Ir(111), with a quarter layer of O in fcc hollows (2×2), surface O atom (bonded to Ir, and to C of the adsorbate; 0.8 Å above the adsorbate-free surface's top heavy atom) beside intact adsorbed benzene, coverage 0.98 per nm²; r2SCAN+rVV10 (remark: a bond of the surface opens); d(O–Ir) 1.99 Å; substrate–adsorbate bond distance d(O–C) 1.40 Å